First-principles data

crystal  case  method  remark  E_vac at the face with positive polarisation charge referenced to E_vac at the face with negative polarisation charge [eV]
vacuum-separated Hf₀.₅Zr₀.₅O₂ (011) slab containing 8 cation planes and constructed from the non-centrosymmetric orthorhombic structure (space group Pca2_1)  polar axis along c, alternating Hf and Zr planes, 1 HF adsorbed per 37 Å² surface cell on each side  LDA on r²SCAN+rVV10 geometries  not checked against measurements; it may have no barrier to the lower form; sensitive to the arrangement of H; only metastable  -1.78